Within PBEsol, a neutral Zn vacancy defect in Ti3ZnC2 MAX phase (pure-element reservoirs, 48-atom supercell) is found to have a formation energy E_f of 1.81 eV. Within r²SCAN, LiAgHgSiSe4 in Pc (remark: doubtful: it includes the strain energy of another functional's geometry) is found to have a heat of formation of -0.58 eV/atom. Within r²SCAN, substitutional Ag on the Ru site (site 2 of 3) in V2Mn3Ru3 in R3m (1 out of 12) (remark: doubtful) is found to have a substitutional energy of 1.78 eV. Within PBEsol, the (110) surface of Mg5LaAg4 in P4/mmm (9.3 Å thick film) is found to have an E_surf of 0.92 J/m². Within PBEsol, the (11-20) surface of Mg2Pb2SnS5 in R-3m (3.9 Å thick film) is found to have an E_surf of 0.26 J/m². Ga4Al3InAs4Sb4 in Cm was studied in r²SCAN, where its average distance from Al to its 4 nearest neighbors equals 2.590 Å and its average distance from In to its 4 nearest neighbors equals 2.688 Å. Within HSE06, neutral antisite Mg on the Ni sublattice in MgNi4Al8 in C2/m (pure-element reservoirs, 26-atom supercell) (remark: doubtful: it includes the strain energy of another functional's geometry) is found to have a formation energy E_f of 2.72 eV. Within r²SCAN, a slab model of the (001) surface of columbium (thickness ~14 Å, Ti replacing the outermost Nb atoms) is found to have a magnetization M of 0.58 μB per atom. A neutral interstitial He atom in GeSi15 in Amm2 (periodic cell with 32 atoms) was studied in PBEsol, where its calculated max. energy gap near EF equals 0.482 eV and its calculated gap between the highest occupied and lowest unoccupied levels equals 0.482 eV. Within rev-vdW-DF2, a neutral Zn vacancy defect (next to 2 Zn) in Sr3Zn3Al in P-1 (pure-element reservoirs, 28-atom supercell) (remark: doubtful: it includes the strain energy of another functional's geometry) is found to have a formation energy E_f of 0.76 eV. The (110) surface of RuPtNiAl3 in P4mm (4.3 Å thick film) was studied in r2SCAN+rVV10, where its vacuum work function equals 4.93 eV. Within r2SCAN+rVV10, Ru substituting for Fe in FePd7 in Fm-3m (1 in 4) (remark: doubtful: it includes the strain energy of another functional's geometry) is found to have a substitutional energy of 1.29 eV. A slab model of the (110) surface of Al2SbBi (thickness ~9 Å, P replacing the outermost Bi atoms) was studied in HLE17, where its CBM depth below vacuum equals 4.68 eV. Within HSE06, a neutral Au vacancy defect (site 3 of 3) in La2Au4GaSi3 in P-4m2 (periodic cell with 30 atoms) is found to have an electronic density of states near the Fermi level (within about 0.4 eV) of 0.322 states/eV per atom. A neutral H interstitial in Ba2MgBiO6 in Fm-3m (30-atom cell) was studied in r²SCAN, where its electronic density of states near the Fermi level (within about 0.4 eV) equals 0.628 states/eV per atom. CdHgZnS3 in P2_1 was studied in r2SCAN+D3(BJ), where its electron effective mass equals 0.14 m0. Within r²SCAN, substitutional As on the Sn site (next to 2 Ge, 1 Si and 1 Sn) in Sn3Ge3Si2 in Pm (1 out of 12) is found to have a unit cell dimension a of 7.271 Å, a lattice parameter b of 4.205 Å, a lattice parameter c of 7.262 Å, a ⟨d⟩ from the doped site to its 4 NNs of 2.530 Å and a ΔV_atom/V_atom of -0.824 %. Within r²SCAN, the (11-20) surface of LuScO2 in R-3m (3.5 Å film) is found to have a vacuum work function of 2.60 eV. Substitutional Cd on the Zn site (site 1 of 2) in Sn3ZnO4 in Amm2 (1 out of 4) was studied in LDA, where its calculated gap between the highest occupied and lowest unoccupied levels equals 0.139 eV. Ga substituting for In in AgInSn in F-43m (1 in 8) was studied in r²SCAN, where its substitutional energy equals 0.31 eV. Neutral antisite Sc on the Pd sublattice (next to 3 Al, 6 Pd and 5 Sc) in Sc2Pd3Al in P-3m1 (pure-element reservoirs, 48-atom supercell) was studied in HSE06 (remark: doubtful: it includes the strain energy of another functional's geometry), where its formation energy E_f equals 2.44 eV. Within MS-B86bl, the (010) surface of Mo3CoNi2Si3 in Imm2 (6.1 Å film) is found to have a vacuum work function of 4.58 eV. Within HSE06+D3(BJ), an isolated sheet of Ga4S3Te3 in Cm (2L) is found to have an electronic density of states near the Fermi level (within about 0.2 eV) of 0.132 states/eV per atom. A neutral Cu vacancy defect in CsCu4S3 in P4/mmm (periodic cell with 32 atoms) was studied in LDA, where its electronic density of states near the Fermi level (within about 0.4 eV) equals 0.544 states/eV per atom. The (100) surface of Ruddlesden-Popper Ba2ZrO4 in I4/mmm (8.3 Å thick film) was studied in HSE06, where its E_surf equals 0.85 J/m². The (100) surface of CaPdNiP2 in I-4m2 (4.0 Å thick film) was studied in LDA (remark: doubtful: it includes the strain energy of another functional's geometry), where its E_surf equals 1.20 J/m². Substitutional Sn on the As site (site 1 of 3) in Al6PAs5 in C222 (1 out of 10) was studied in r²SCAN, where its calculated gap between the highest occupied and lowest unoccupied levels equals 0.000 eV. SiGe in C2 was studied in SevenNet-l3i5 (machine-learned potential), where its mean atomic volume equals 22.0 Å3/atom. TiTaNb3 in C2/m was studied in r2SCAN+SOC, where its electronic density of states near the Fermi level (within about 0.2 eV) equals 1.425 states/eV per atom. Substitutional P on the C site (site 2 of 5) in SnSi4C5 in Cm (1 out of 15) was studied in PET-MAD-S 1.6 (machine-learned potential), where its substitutional energy equals 0.74 eV. Within AM05, Rh substituting for Si in chalcopyrite ZnSiP2 in I-42d (1 in 8) (remark: doubtful: the moment doesn't fit the electron count, so bands are partly filled on this k-mesh) is found to have a calculated max. energy gap near EF of 0.321 eV and a calculated gap between the highest occupied and lowest unoccupied levels of 0.000 eV. Experimentally, undoped ZnSiP2 (I-42d) has a band gap of 2.13 eV (77 K, pseudodirect or indirect, weak, E perpendicular to c, possibly defect-related, absorption). Within r²SCAN, the (100) surface of CrB-type tantalum monoboride (6.5 Å thick film) is found to have a calculated bandgap of 0.00 eV. Experiment gives bulk TaB (Cmcm) a band gap of 0 eV (a metal, no gap).